Computed values

According to PBEsol ΔSCF on r2SCAN geometries, the Mg–N complex ($\mathrm{Mg_{Ga}}$–$\mathrm{N_{P}}$) in 3C-GaP (charge -1, atom: Ga with 1 N at 2.00 Å and 3 P at 2.38 to 2.42 Å, 2.0 Å from the defect) (remark: such values missed their lab check, which had only other elements; one k-point can split like atoms by about 0.3 eV) has a core-level Ga 2p binding-energy shift (relative to the perfect crystal) of -0.11 eV.

According to HSE06, Ga on Hf's site next to N on O's site in HfZrO4 (Pc) (polar orthorhombic phase, Hf and Zr in alternate (001) planes, charge +1, spin 1/2, on the O site with 2 Hf and 1 Zr at a mean 2.11 Å, about C1 symmetry, nucleus: Zr with 7 O at 2.04 to 2.31 Å, 3.08 Å from the atom with the most spin) (remark: the isotropic part is numerically unsure by about 3 MHz; the isotropic part lacks core polarization) has a principal ⁹¹Zr hyperfine value (smallest in size) of -15.7 MHz, a principal ⁹¹Zr hyperfine value (middle in size) of -15.9 MHz and a principal ⁹¹Zr hyperfine value (largest in size) of -24.0 MHz.

At the r2SCAN with HSE06 band edges level, a Pt interstitial defect ($\mathrm{Pt_{i}}$) in antiferroelectric PbZrO$_{3}$ (remark: a lower state may be missing) shows a zero phonon line (hole capture at charge +1) of 2.24 eV, a relaxation energy (hole capture at charge +1) of 1.29 eV and an emission width at 300 K (hole capture at charge +1) of 0.63 eV.

At the HSE06 level, a Ga vacancy with added 2 H near the interface of Al2O3 on GaN(0001) (3.4 Å into the GaN from interface 1, the Ga face, (0001), of GaN against Al2O3) (remark: one site in one model; a metastable level; this method missed its lab check) shows a transition level above valence band of GaN (0/-1) of 1.08 eV.

According to BEEF-vdW on rescaled rev-vdW-DF2 geometries, subsurface interstitial H under the ferromagnetic Ni(111) surface (hydrogen overlayer of 14.7 atoms/nm² (7 per cell), most loosely bound atom at its most stable interstitial site 2.15–4.3 Å deep, others left adsorbed) (remark: the same calculation in rev-vdW-DF2 missed its lab check on pure metals) has an energy relative to H on the surface of 0.58 eV.

At the LDA + Kubo-Greenwood on PBEsol geometries level, chlorine atoms randomly occupying silicon lattice sites in TiSi$_{2}$ (Fddd) (11.9 defects per 100 lattice sites, i.e. 18% of the Si sublattice, static lattice, directionally averaged) shows a residual resistivity of 165 μΩ cm and a residual resistivity per defect concentration of 14 μΩ cm per % of sites.

At the LAK ΔSCF on r2SCAN geometries level, a Ga atom (with a share of the trapped electrons; neighbours O at 1.91, 1.92 and 1.93 Å; nearest metal Ga at 2.57 Å; 1.44 Å from the defect) at an O vacancy (charge 0; the missing O was bonded to 1 In and 2 Ga; nearest metals Ga at 1.4 Å, Ga at 1.5 Å, In at 3.3 Å, In at 3.4 Å and Ga at 3.5 Å) in amorphous multicomponent oxide with In, Ga and Zn cations in a mole ratio of 1:2:1 (remark: not checked against measurements; a learned potential made the glass; includes a lasting rearrangement of the glass) shows a core-level Ga 2p binding-energy shift (relative to its element's mean in the defect-free film) of -0.23 eV.

At the r2SCAN+rVV10 level, perovskite-type BaZrO$_{3}$ incorporating 1 Sc on the Zr sublattice and 1 H in the interstices per 8 formula units (most stable of the arrangements considered, mechanically free, symmetry Pm, pseudocubic a, b, c from shortest to longest) (remark: not checked against measurements) shows a lattice constant a of 4.176 Å, a lattice constant b of 4.203 Å, a lattice constant c of 4.206 Å, a volume per formula unit of 73.83 Å³, a mean bond angle at the anions that join octahedra of 173.7 degrees and a largest deviation of a cell angle from 90° of 0.4 degrees.

According to RPBE//rev-vdW-DF2, the reaction Ru(cymene)(chd)(g) + 5 CH3CH2OH(g) → Ru(s) + 5 CH3CHO(g) + 8 C2H4(g) (chd: 1,3-cyclohexadiene, cymene: p-cymene) (remark: this method missed its lab check, putting depositions too far uphill) has an electronic reaction energy of 4.93 eV, a reaction free energy with each gas at 1 bar (200 °C) of -1.87 eV, a reaction free energy with each gas at 1 bar (300 °C) of -3.10 eV and a reaction free energy with each gas at 1 bar (400 °C) of -4.31 eV.

According to binary-encounter-Bethe (BEB) theory on G0W0 levels//ωB97X-D3(BJ), gaseous In(SiH3)2 (name: bis(silyl)indium) (remark: not checked against measurements) has a total electron-impact ionization cross section at 8 eV of 0.227 Å², a total electron-impact ionization cross section at 10 eV of 0.935 Å², a total electron-impact ionization cross section at 12 eV of 1.79 Å², a total electron-impact ionization cross section at 15 eV of 4.21 Å², a total electron-impact ionization cross section at 20 eV of 7.82 Å² and a total electron-impact ionization cross section at 30 eV of 12.1 Å².

According to r2SCAN molecular dynamics, the recoil ejection of OH from the surface of GaN(10$\bar{1}$0) with one OH on each top Ga and one H on each top N (OH launched as a whole with 5.243 eV along the outward normal, its O having 1 bond to surface Ga and lying 0.48 Å below the outermost atom, 0.99 nm² surface cell, T = 0 K, single trajectory) has a rise of the OH (at 7.28 fs) of 0.53 Å, a rise of the OH (at 15.85 fs) of 1.05 Å, a rise of the OH (at 26.35 fs) of 1.53 Å, a rise of the OH (at 39.85 fs) of 2.01 Å, a rise of the OH (at 57.85 fs) of 2.52 Å and a rise of the OH (at 78.85 fs) of 3.01 Å.

At the LDA level, Ba-doped antipolar orthorhombic Pbca Hf$_{0.5}$Zr$_{0.5}$O$_{2}$ with 6.25% Ba on the cation sites and 3.12% charge-compensating O vacancies on the O sites (epitaxially strained to the (111) plane of the polar phase at -2% biaxial strain, in its own lowest-energy orientation, single Hf$_{15}$Zr$_{15}$Ba$_{2}$O$_{62}$ SQS) (remark: not checked against measurements) shows a shortest edge of the pseudocubic cell of 4.936 Å, a middle edge of the pseudocubic cell of 5.051 Å and a longest edge of the pseudocubic cell of 5.207 Å.